Computed values

Pd₃P (Pnma) by DFT (PBEsol) => DOS within ~0.4 eV of E_F 0.382 states/eV per atom
Al₃BNP₃ (Amm2) by DFT (PBEsol) (remark: doubtful) => Debye temperature (elastic) 674.1 K
AlScInYN₄ (Cm) by DFT (LDA) => average electron effective mass 0.27 m_0
ordered Ta₀.₅Nb₀.₅N (Amm2) by DFT (PBE) => G_VRH 230.5 GPa, Young's modulus (Voigt–Reuss–Hill average) 561.2 GPa, Poisson's ratio from the Hill-averaged bulk and shear moduli 0.217, polycrystalline longitudinal sound velocity 7.451 km s⁻¹, transverse wave speed c_T in a polycrystalline solid 4.478 km s⁻¹, Debye temperature (elastic) 665.1 K